## GaInB₂N₄ (P3m1, No. 156)
DFT (LDA) results
CBM effective mass: 0.36 m₀

## HgTeSe₂ (C2/m, No. 12)
vdW-DF3-opt2 results
remark: doubtful: the gap is so narrow that the bands may be inverted
CBM effective mass: 0.20 m₀

## Co5Cu (P2/m), +1.5% biaxial strain in the (010) plane
MEAM (force field) results
volume: 11.5 Å3/atom

## MnFeBaP₂ (I4̄m2, No. 119)
DFT-PBEsol results
calculated density: 5.900 g/cm^3
average nearest-neighbor distance: 2.420 Å
unit-cell parameter a: 3.786 Å
lattice parameter c: 12.18 Å
mean bond length between the Mn site and its 4 nearest neighbours: 2.201 Å

## ordered Sn₀.₇₅Ge₀.₂₅Te (Pmmm, No. 47)
PET-OMat-S (machine-learned potential) results
volume: 31.4 Å3/atom

## TaW₂Se₄Te₂ (P3m1, No. 156)
mBEEF results
computed energy band gap: 0.00 eV

## ZrHfB (P2/m, No. 10)
DFT-PBEsol results
density of states within about 0.4 eV of the Fermi energy: 0.617 states/eV per atom

## AlVLa₂O₆ (P4/mmm, No. 123)
LAK results
remark: doubtful: it includes the strain energy of another functional's geometry
E_f: -3.48 eV/atom

## Pb₃CoSc₃Ge₂ (P6̄2m, No. 189)
DFT-HSE06 results
computed energy band gap: 0.00 eV

## SnAgAu₂ (R3m, No. 160)
DFT-r2SCAN results
volume: 21.4 Å3/atom

## Sb₂Te₃ (R3̄c, No. 167), +1% uniaxial strain parallel to [11̄00]
r²SCANh results
strain energy: -4.890 meV per atom
stress along the uniaxial loading direction (positive for tension): -0.242 GPa

## CdTa₂Br₆ (C2/m, No. 12)
vdW-DF-cx results
density of states within about 0.2 eV of the Fermi energy: 0.270 states/eV per atom

## Pb₃Ti₅ (Cmmm, No. 65)
PET-OMat-S (machine-learned potential) results
incompressibility: 92 GPa

## Sc₈AsP₃S₄ (R3̄m, No. 166)
HISS results
density of states within about 0.4 eV of the Fermi energy: 0.286 states/eV per atom

## phi-In₂Ag (I4/mcm, No. 140), +1% uniaxial strain parallel to [110]
DFT-PBEsol results
computed energy band gap: 0.00 eV
experiment: unstrained In2Ag (C16, I4/mcm): band gap = 0 eV (a metal, no gap)

## Tl₃AsO₄ (P4̄3n, No. 218)
SevenNet-0 (machine-learned potential) results
remark: without LO-TO splitting
highest phonon wavenumber at q = 0 (without LO–TO splitting): 729 1/cm

## GaPtTi (P6₃/mmc, No. 194)
DFT-HSE06 results
volume: 15.1 Å3/atom

## B7NP6 (I-4m2), -1.5% biaxial strain in the (001) plane
r²SCAN-L results
CBM effective mass: 0.35 m₀

## VSn₂Ga₃Ca₃O₁₄ (P321, No. 150)
DFT-HSE06 results
computed smallest direct gap: 3.210 eV
50th-percentile optical transition energy: 8.944 eV

## Cu₂ZrK₂S₄ (C2/m, No. 12)
DFT-PBEsol results
volume: 20.1 Å3/atom

## VTlF₈ (Amm2, No. 38)
WC results
computed energy band gap: 1.61 eV

## B5PAs2Sb2 (I-4m2)
PET-OMAD-S+D3(BJ) (machine-learned potential) results
G_Hill: 92.82 GPa
E_Hill: 225.4 GPa
C11: 269.0 GPa
C12: 38.62 GPa
C13: 82.55 GPa
C33: 237.0 GPa

## Ca₆SO₂I₆ (P3̄1m, No. 162)
rVV10 results
remark: without LO-TO splitting
highest phonon wavenumber at q = 0 (without LO–TO splitting): 300 1/cm

## HfTe₅ (Cmcm, No. 63)
r²SCAN+D3(BJ) results
longest center-to-vertex distance in the Te coordination polyhedron: 3.605 Å

## CrCu₂Ag₂Te₄ (C2/m, No. 12)
DFT-PBEsol results
net magnetic moment μ: 0.31 μ_B/atom

## Sn₃PdPt₂LaCa₂ (Amm2, No. 38)
PET-OMat-S (machine-learned potential) results
volume: 23.2 Å3/atom

## Ga₂Au₂Pd₃ (C2/m, No. 12), -3% uniaxial strain parallel to [001]
DFT-HSE06 results
computed energy band gap: 0.00 eV

## Pd₁₅Nb₂HfSi₃ (Cmmm, No. 65), -1.6% uniaxial strain parallel to [010]
DFT-PBEsol results
density of states within about 0.4 eV of the Fermi energy: 0.605 states/eV per atom
strain energy: 2.972 meV per atom
stress along the uniaxial loading direction (positive for tension): -4.061 GPa

## AlCo₃Rh₃Ta (Amm2, No. 38), under +0.75% shear between [001] and [010]
DFT-HSE06 results
density of states within about 0.2 eV of the Fermi energy: 0.482 states/eV per atom
strain energy: 0.283 meV per atom
τ_shear: 0.935 GPa

## β-Sn, [001] axis strained by +2.4%, remaining dimensions unchanged
WC results
density of states within about 0.2 eV of the Fermi energy: 0.483 states/eV per atom
mean carrier speed at the Fermi energy: 12.38 10⁵ m/s

## ZrMgNa₂SeS₃ (C2/m, No. 12), C2/m ordered phase, 44% dissimilar pairs
PET-OMAD-S (machine-learned potential) results
total-energy difference E − E(ordered Pm): -0.172 meV per atom

## NiTiSi₂ (Cmcm, No. 63)
r²SCAN+rVV10 results
volume: 13.4 Å3/atom